When the reaction (CH3)3CNH2* → CH3C(CH2)(CH3)NH2* + H* on Rh(111) precovered with 7.9 NH per nm² (1.01 nm² cell) is calculated with optB88-vdW//rev-vdW-DF2 (remark: the same calculation in rev-vdW-DF2 missed its lab check on clean surfaces' barriers; the layer rearranges into a higher form than its reference, and a lower one may exist), the barrier height from the adsorbed reactant to the transition state is 1.80 eV and the E_a,app (from the gas-phase reactant) is 1.13 eV. We ran r²SCAN+rVV10//rev-vdW-DF2 on splitting of chemisorbed Mo(OH) into a molybdenum adatom and adsorbed OH on Mo(110) (remark: the same calculation in rev-vdW-DF2 missed its lab check) and found that its barrier height from the adsorbed reactant to the transition state is 0.25 eV. When the reaction Ru(acac)2* → Ru(CH3C(O)CHC(CH2)O)(acac)* + H* on Ru(10-11) (acac: acetylacetonate) is calculated with r²SCAN+rVV10//rev-vdW-DF2 (remark: the same calculation in rev-vdW-DF2 missed its lab check; the top lies below the separated reactants or products), the barrier height from the adsorbed reactant to the transition state is -0.06 eV. We ran optB88-vdW//rev-vdW-DF2 on CH3O(ads) → CH3(ads) + O(ads) on Si-terminated C54-phase TiSi2(111) (remark: the same calculation in rev-vdW-DF2 missed its lab check) and found that its barrier height from the adsorbed reactant to the transition state is 1.37 eV. When CH3N(CH)CH3* → CH3N(C)CH3* + H* on Al/Ni-terminated NiAl(110) is calculated with rev-vdW-DF2 (remark: this method missed its lab check), the barrier height from the adsorbed reactant to the transition state is 0.79 eV. When the reaction CH2CHCHCH2* → CH2CHCCH2* + H* on Ir(111) is calculated with RPBE//rev-vdW-DF2, the barrier height from the adsorbed reactant to the transition state is 0.34 eV and the E_a,app (from the gas-phase reactant) is -0.68 eV. We ran optB88-vdW//rev-vdW-DF2 on the elementary step CH3CC* + * → CH2CC* + H* on Cu(111) (remark: the same calculation in rev-vdW-DF2 missed its lab check) and found that its barrier height from the adsorbed reactant to the transition state is 1.50 eV. When the reaction Mo(HN(CH3)2)(NH)* → Mo(NH)* + HN(CH3)2* on Mo/N-terminated β-Mo2N(001) is calculated with r²SCAN+rVV10//rev-vdW-DF2 (remark: the same calculation in rev-vdW-DF2 missed its lab check), the barrier height from the adsorbed reactant to the transition state is 1.19 eV. We ran rev-vdW-DF2 on the reaction Al(acac)I* → Al(acac)* + I* on Al-terminated θ-CuAl2(001) (acac: acetylacetonate) (remark: this method missed its lab check; the surface itself rearranges) and found that its barrier height from the adsorbed reactant to the transition state is 0.62 eV. When the reaction Mo((CH3)3CN)* → Mo* + (CH3)3CN* on Si-terminated tetragonal MoSi2(112) is calculated with rev-vdW-DF2 (remark: this method missed its lab check; a much lower path may exist), the barrier height from the adsorbed reactant to the transition state is 1.64 eV.